Computed values

MnPd14Au in P4/mmm was studied in r2SCAN, where its mean Bader charge (Mn) equals 0.98 e, its mean Bader charge (Pd) equals -0.06 e and its mean Bader charge (Au) equals -0.16 e.
MnSn3Te4 (manganese tin telluride) in Cmmm, No. 65 was studied in r²SCAN+rVV10, where its net magnetic moment equals 0.00 μB per atom.
Na2ZnB2O5 in C2/c was studied in r2SCAN, where its energy above hull equals 16 meV/atom, its cohesive energy equals 5.28 eV/atom and its density equals 2.91 g/cm³.
Sr2PbUS6 (strontium lead uranium sulfide) in R3, No. 146 was studied in r²SCAN + spin-orbit coupling, where its r2SCAN gap with the coupling equals 0.46 eV.
Within r2SCAN, intermetallic In3Sn4Bi in Pmn2_1, No. 31 is found to have a volume of 28.6 Å³ per atom.
Ca3GeO4Cl2 in Pnma, No. 62 was studied in r2SCAN, where its nearest neighbours (Ge–O) equals 1.75 Å, its nearest neighbours (Ca–O) equals 2.27 Å and its nearest neighbours (Ca–Cl) equals 2.79 Å.
Within r²SCAN + spin-orbit coupling, MgPo in F-43m, No. 216 is found to have a valence split off energy of 2.58 eV, a valence spin splitting of 0.00 meV and a conduction spin splitting of 0.00 meV.
Y6Co2In in Immm was studied in r2SCAN, where its electrons per atom (filled shells, Y 4d) equals 2.0, its band centre from the Fermi level (filled shells, Y 4d) equals -1.44 eV, its electrons per atom (filled shells, Co 3d) equals 7.9, its band centre from the Fermi level (filled shells, Co 3d) equals -1.93 eV, its electrons per atom (filled shells, In 5s) equals 1.2 and its band centre from the Fermi level (filled shells, In 5s) equals -5.69 eV.
C2H8MnN10 in P21 was studied in r²SCAN+rVV10, where its nearest neighbours (N–H) equals 1.02 Å, its nearest neighbours (C–H) equals 1.09 Å, its nearest neighbours (N–N) equals 1.16 Å and its nearest neighbours (Mn–N) equals 2.17 Å.
Ca5VN5 (calcium vanadium nitride) in Pbcm, No. 57 was studied in r2SCAN, where its electrons per atom (filled shells, V 3d) equals 3.2, its band centre from the valence band top (filled shells, V 3d) equals -2.52 eV, its electrons per atom (filled shells, N 2p) equals 4.6 and its band centre from the valence band top (filled shells, N 2p) equals -1.49 eV.
Ho2Ru3Ge5 (holmium ruthenium germanide) in Ibam, No. 72 was studied in r2SCAN, where its volume equals 17.4 Å³ per atom.
BiSc3S6 (bismuth scandium sulfide) in P2_1/m, No. 11 was studied in GW (G0W0 from r²SCAN), where its calculated least direct gap equals 2.78 eV, its quasiparticle weight at valence top equals 0.76, its quasiparticle weight at conduction bottom equals 0.75, its calculated band gap with spin-orbit coupling equals 2.49 eV and its calculated least direct gap with spin-orbit coupling equals 2.57 eV.